Simulation summary

Compound  Symmetry  Case  Theory  Remark  Result
alpha-cristobalite SiO2 (101) surface carrying 4.9 × 10¹⁴ single silanols/cm²  -  band of the antisymmetric deformation of CH3 bonded to O (mixed with the antisymmetric deformation of CH3 bonded to C; 2 modes per cell) at the reacting site after the step O-H* + Hf(MeCp)2Me(OMe) → O-Hf(MeCp)2(OMe)* + CH4, 1.6 nm² cell  PBEsol  such values missed their lab check in r2SCAN+rVV10; the product may have lower forms  harmonic vibrational frequency (intensity-weighted average) 1424 cm^-1
the 180° domain wall on (11-20) in R3c LiNb0.636Ta0.364O3  -  the Y wall, one random arrangement of 220 sites  PBEsol on r2SCAN+rVV10 geometries  not checked against measurements  domain wall energy 112 mJ/m²; average barrier to domain-wall displacement by one step with the wall constrained to stay planar 26 mJ/m²
gas-phase dissociative ionization e⁻ + Hf(MeCp)Me → HfMe⁺ + MeCp + 2 e⁻  -  -  PBE0-D3(BJ)//ωB97X-D3(BJ)  not checked against measurements  thermochemical threshold Eth(0 K) 10.65 eV
missing oxygen atom in a low-density amorphous InGaZnO4 network of 5.24 g/cm³  -  168-atom sample no. 3  HISS + transition-state theory with r2SCAN prefactors  a learned potential made the glass; not checked against measurements; corrected for the glass's own relaxation  base-10 logarithm of the defect diffusivity in cm²/s at 100 °C, Fermi energy at the conduction band edge, with trapping at charge 0 -28.4; base-10 logarithm of the defect diffusivity in cm²/s at 200 °C, Fermi energy at the conduction band edge, with trapping at charge 0 -22.1; base-10 logarithm of the defect diffusivity in cm²/s at 300 °C, Fermi energy at the conduction band edge, with trapping at charge 0 -18.0; base-10 logarithm of the defect diffusivity in cm²/s at 400 °C, Fermi energy at the conduction band edge, with trapping at charge 0 -15.2
the gas-phase reaction [WOF4]2 → 2 WOF4  -  -  a collision-limit estimate on ωB97M-V//PBE0-D3(BJ)  not checked against measurements; at the collision or kT/h limit  log10 of the upper limit to the high-pressure-limit rate constant (s⁻¹) at 400 °C 13.1
In-substituted Al0.83Sc0.17N in the rocksalt structure (In cation-site fraction 12.5%)  -  stress-free, one quasi-random Al34Sc8In6N48 cell  r2SCAN+rVV10  this method missed its lab check  energy relative to the wurtzite phase 296.8 meV per formula unit
wurtzite ZnO  -  platinum dopant on a zinc site, charge +1, spin 1/2, about Cs symmetry, nucleus: Zn with 4 O at 1.96 to 1.97 Å, 3.51 Å from the atom with the most spin, mean of 2 alike  PBEsol on HSE06 geometries  the isotropic part lacks core polarization  isotropic part of the zinc-67 hyperfine coupling 5.60 MHz; ⁶⁷Zn anisotropic hyperfine constant b (A∥ = a + 2b) 0.91 MHz
Ba3Ge2N2  P21/m, No. 11  r2SCAN structure, axes b < a < c  r2SCAN + spin-orbit coupling  without dispersion, so weakly bound layers or chains may lie too far apart  average carrier speed at the Fermi level 4.43 ×10⁵ m/s
β-Si3N4(0001) with NH2 and NH coverages of 6.0 and 6.0 nm⁻²  -  band of the Si-C stretch of CH3 bonded to Si (mixed with the rock of CH3 bonded to Si; bend of NH bonded to two Si; one mode per cell) at the reacting site after the step N-H* + SiMe3Cl → N-SiMe3* + HCl, 1.5 nm² cell  rev-vdW-DF2  such values missed their lab check in r2SCAN+rVV10; the product may have lower forms; less sure, as it couples to atoms that were held  harmonic vibrational wavenumber ν̃ 692 cm^-1
Nb3Si2  P4/mbm, No. 127  r2SCAN structure  r2SCAN + Boltzmann transport with a constant mean free path  not checked against measurements  transverse ordinary magnetoresistance Δρ/ρ0 (three-axis mean, B × mean free path = 100 T·nm) 2.1 %; transverse ordinary magnetoresistance Δρ/ρ0 (three-axis mean, B × mean free path = 1000 T·nm) 38 %; longitudinal orbital MR (three-axis average, field × mean free path = 100 T nm) 0.91 %; longitudinal orbital MR (three-axis average, field × mean free path = 1000 T nm) 13 %
the reaction CH3NH* → CH2NH* + H* on Si-terminated Mo3Si(110)  -  -  harmonic transition-state theory on RPBE//rev-vdW-DF2  -  base-10 logarithm of the forward reaction rate constant in s⁻¹ at 200 °C 1.1; base-10 logarithm of the forward reaction rate constant in s⁻¹ at 300 °C 3.1; base-10 logarithm of the forward reaction rate constant in s⁻¹ at 400 °C 4.5; base-10 logarithm of the per-site reverse rate constant in s⁻¹ at 300 °C and unit coverages 10.2
electron-induced dipolar dissociation of gaseous SiFBr2I into Br⁻ and SiFBrI⁺  -  -  ωB97M-V//ωB97X-D3(BJ)  not checked against measurements  thermochemical threshold Eth(0 K) 8.28 eV
amorphous Ga-Zn oxide (Ga:Zn = 2:1)  -  Zn atom (neighbours O at 2.07, 2.07, 2.09, 2.11 and 2.22 Å; nearest metal Zn at 2.95 Å; 4.59 Å from the defect) at an O vacancy (charge +1; the missing O was bonded to 3 Ga; nearest metals Ga at 1.9 Å, Ga at 2.1 Å, Ga at 2.4 Å, Ga at 2.8 Å and Zn at 3.1 Å)  HSE06 on r2SCAN geometries  not checked against measurements; a learned potential made the glass; the isotropic part lacks core polarization; this form is never the stable one in HSE06  ⁶⁷Zn Fermi contact coupling constant 14.7 MHz; ⁶⁷Zn HFC tensor principal value of least magnitude 14.1 MHz; ⁶⁷Zn hyperfine principal value (intermediate in magnitude) 14.2 MHz; ⁶⁷Zn hyperfine coupling Azz (largest-magnitude principal value) 15.7 MHz
AlRe2  I4/mmm, No. 139  aluminum antisite on the rhenium site  PBEsol + dilute-defect thermodynamics  not checked against measurements  effective energy of formation of the defect at low temperature, stoichiometric crystal 1.39 eV
non-crystalline In-Zn oxide with In and Zn in a 2:1 molar ratio  -  -  r²SCAN  a learned potential made the glass; not checked against measurements  mean effective mass of electrons 0.191 m_e
single Cu adatom on 1 ML pseudomorphic W/Ru(0001)  -  -  r2SCAN+rVV10  not checked against measurements; the added element's arrangement is assumed  minimum activation energy for surface diffusion by hopping 0.088 eV
TlPt5P  P4/mmm, No. 123  r2SCAN structure  r²SCAN  -  specific Sharvin conductance, (001) plane 0.303 ×10¹⁵ S/m²; specific Sharvin conductance, (100) plane 0.235 ×10¹⁵ S/m²; specific Sharvin conductance, (110) plane 0.256 ×10¹⁵ S/m²; specific Sharvin conductance, (101) plane 0.281 ×10¹⁵ S/m²; specific Sharvin conductance, (111) plane 0.279 ×10¹⁵ S/m²
amorphous InGaZnO_x (In/Ga/Zn molar ratio 3/1/1)  -  O atom (neighbours Ga at 1.85 Å (which has 3 O), In at 2.26 Å (6 O), In at 2.35 Å (6 O), In at 2.51 Å (7 O); 3.23 Å from the defect) at an O vacancy (charge +1; the missing O was bonded to 3 In and 1 Ga; nearest metals In at 1.9 Å, Ga at 2.0 Å, In at 2.7 Å, In at 2.7 Å and In at 3.6 Å)  r²SCAN  not checked against measurements; a learned potential made the glass; this form is never the stable one in HSE06  A_iso(¹⁷O) -24.4 MHz; smallest-magnitude principal component of the oxygen-17 hyperfine interaction -15.9 MHz; principal ¹⁷O hyperfine coupling constant of intermediate magnitude -16.2 MHz; ¹⁷O hyperfine principal value (largest in magnitude) -40.9 MHz
TiSi2  Fddd  Ta on Si's site, rich limits set by the pure elements or spontaneous vacancies, ignoring other compounds  RPBE on r2SCAN geometries  not checked against measurements  dissolution energy of Ta from bulk Ta (Ti-rich) 0.71 eV; dissolution energy of Ta from bulk Ta (Si-rich) 1.48 eV
AlN (wurtzite), Ga content 66.7% of cation sites  -  stress-free, one quasi-random Ga32Al16N48 cell  HSE06  this method missed its lab check  calculated VBM–CBM gap (counting any defect levels) 3.96 eV
breakdown of CCHCHCHCCHO already adsorbed on iridium (211) into CCHCHCHC* and HCO*  -  -  optB88-vdW//rev-vdW-DF2  the same calculation in rev-vdW-DF2 missed its lab check  forward activation barrier from the adsorbed reactant 0.54 eV
Sr2Cu2O5  Pbam  r2SCAN structure, axes c < a < b  PBEsol  it has a gap, or nearly one, in some functional, so may be no metal  specific Sharvin conductance, (001) plane 0.340 ×10¹⁵ S/m²; specific Sharvin conductance, (100) plane 0.141 ×10¹⁵ S/m²; specific Sharvin conductance, (010) plane 0.101 ×10¹⁵ S/m²; specific Sharvin conductance, (110) plane 0.139 ×10¹⁵ S/m²; specific Sharvin conductance, (101) plane 0.301 ×10¹⁵ S/m²; specific Sharvin conductance, (011) plane 0.325 ×10¹⁵ S/m²
second transition state in the aqueous cleavage of the Si-O bond of Si(OH)2F-OSi(OH)3 (a cluster model of SiO2) by water (helped by F⁻)  -  3 further explicit waters, etchant at 1 mol/L, associative path; at this point: H transfer  ωB97M-V/SMD//B3LYP-D4  -  WBI(Si–O_leaving) 0.67; intrinsic atomic orbital partial charge on the central silicon atom 1.92 e; leaving-oxygen IAO charge -1.03 e
P replacing Sc at the Σ3 (112) symmetric tilt boundary about [1-10] in Cu3Au-type Al3Sc  -  one solute atom per 1.64 nm²  RPBE  not checked against measurements; the solute relaxes over 1 Å off that site  lowest segregation energy, referenced to a substitutional site in bulk Al3Sc (negative values favour segregation) -1.70 eV